Calculated properties

Crystal, Case, Functional, Remark, Reaction energy (each species adsorbed separately) [eV]
the reaction HCOOH* → COOH* + H* on Ir(111) precovered with 7.8 CO per nm², 1.03 nm² cell, RPBE//rev-vdW-DF2, "not checked against measurements; the layer rearranges into a higher form than its reference, and a lower one may exist", -0.18